Calculated properties

Q: What does optB88-vdW//rev-vdW-DF2 give for hydrogen transfer from CH3CH2CH2* to the Sc/Si-terminated ScSi(010) surface (c < a < b axis convention) to give CH3CHCH2* and H* (remark: not checked against measurements)?
A: The reaction energy at infinite separation of the adsorbed species is 0.39 eV.

Q: What does harmonic transition-state theory on rev-vdW-DF2 give for the reaction Rh(CH2CHCH2)2* + O* → Rh(CH2CHCH2)* + CH2CH(CH2)O* on the Rh(100) surface (remark: this method missed its lab check on barriers; only an estimate, as no saddle converged)?
A: The log10 of the forward rate constant in site⁻¹ s⁻¹ at 200 °C and unit coverages is -0.7, the log10 of the forward rate constant in site⁻¹ s⁻¹ at 300 °C and unit coverages is 1.6, the log10 of the forward rate constant in site⁻¹ s⁻¹ at 400 °C and unit coverages is 3.1 and the log10 of the reverse rate constant in s⁻¹ at 300 °C, per site at unit coverages is 8.1.

Task: estimate the HISS result for the •Si≡Si3 defect near the HfO2/Si(001) interface (0.7 Å into the Si from interface 2, the lower (001) face of Si against HfO2, total charge -1, reaction: Si-H → H in one of that atom's back bonds) (remark: one path at one site in one model; a carrier stays in the bands, so the reacting atoms have another charge; the same calculation in HSE06 missed its lab check).
Answer: barrier for the forward reaction 1.64 eV, E_a,rev 0.67 eV and reaction energy 0.98 eV

Task: estimate the PBEsol ΔSCF on HSE06 geometries result for an N atom (bonded to 1 O at 1.49 Å and 2 Ga at 1.94 to 1.95 Å; bonded to the added O; 1.0 Å into the GaN from the interface at the Ga face (0001) of GaN) at a Ga dangling bond (backed by three N) with added O (charge +1; 0.3 Å into the GaN from the interface at the Ga face (0001) of GaN) in a stack of SiO2/GaN structure with polar interfaces (remark: atoms' shifts narrowly missed their lab check; one small model of the interface).
Answer: ΔE_B(N 1s) relative to the same atom in the defect-free system 1.87 eV, initial-state part of the defect-induced N 1s BE shift (same atom, with vs. without the defect) 1.85 eV and ΔE_B^final(N 1s), screening term only, vs. the same atom without the defect 0.02 eV

Task: estimate the HSE06 result for a near-interface V_Si in the pseudomorphic Si/Si0.75Ge0.25(001) heterostructure (in the Si0.75Ge0.25, 7.6 Å away from interface 1, site bonded to 1 germanium and 3 silicon atoms) (remark: one site in one model; a broken-symmetry spin state; this method missed its lab check).
Answer: effective electron correlation energy, U_eff, of the defect in charge state +1 0.14 eV, effective electron correlation energy, U_eff, of the defect in charge state 0 0.54 eV and effective electron correlation energy, U_eff, of the defect in charge state -1 0.24 eV

Task: estimate the HSE06 result for Au on Al's site in zinc-blende AlP [F-43m].
Answer: nearest-neighbour Au–P distance, charge state +1 2.39 Å, off-center displacement of Au (charge state +1) 0.14 Å, nearest-neighbour Au–P distance, charge state -1 2.41 Å, off-center displacement of Au (charge state -1) 0.09 Å, nearest-neighbour Au–P distance, charge state -2 2.39 Å and off-center displacement of Au (charge state -2) 0.09 Å

Q: What does optB86b-vdW give for a bilayer of H-WSTe (S-W-Te from the bottom) sliding from AbA BaB to AbA CbC stacking (sites lettered from the bottom, anions in capitals) (remark: not checked against measurements; rough, as the gap is nearly or fully closed; sensitive to the choice of valence shells)?
A: The AbA BaB interlayer binding energy is 26.40 meV/Å², the activation barrier E_a for lateral sliding from the AbA BaB stacking order is 31.73 meV per unit cell, the interlayer slip barrier per unit area from the AbA BaB-stacked structure is 3.277 meV/Å², the interlayer sliding barrier starting from AbA CbC stacking is 3.41 meV per unit cell and the interlayer τ_max (sliding from AbA BaB) is 657 MPa.

Task: estimate the BEEF-vdW on rescaled rev-vdW-DF2 geometries result for Sc_W in W(100) (site depth 3.1 Å) (remark: the same calculation in rev-vdW-DF2 missed its lab check on pure metals).
Answer: formation energy of substitutional Sc on the W site (referenced to the elemental solids) 0.18 eV and ΔE_seg (this site minus the equivalent site at 4.6 Å depth) -0.50 eV